Re2FeCu in Pmm2, -1.2% uniaxial strain along [001]
functional: MACE-MPA-0 (machine-learned potential)
E_strained − E_unstrained: 1.396 meV atom⁻¹
uniaxial stress (tension positive): -2.735 GPa

indium gallium aluminum nitride InGa3Al2N6 in Cm, No. 8, -1% uniaxial strain along [010]
functional: HSE06@PBE
calculated smallest direct gap: 3.021 eV

cubic antiperovskite Ca3GeO in Pm-3m, No. 221
functional: revPBE+D3(BJ)
remark: without LO-TO splitting
highest-frequency Γ mode without LO–TO splitting: 361 cm-1

PdNiSi in P3m1, +1.5% uniaxial strain along [1-100], other dimensions held
functional: PBEsol
mean distance to the closest neighbouring atom: 2.354 Å
distance from nickel to the closest atom in its first coordination shell: 2.230 Å
longest Ni–X distance (X = first-shell neighbor): 2.962 Å